Q: What does PBEsol+DMFT give for Fe₅Al₂C₃ (R3̄m, no. 166)?
A: The maximum dynamically screened moment of a d shell in the paramagnetic state is 1.020 Bohr magnetons, the largest instantaneous d-shell magnetic moment is 1.924 Bohr magnetons and the quasiparticle mass renormalization is 2.104.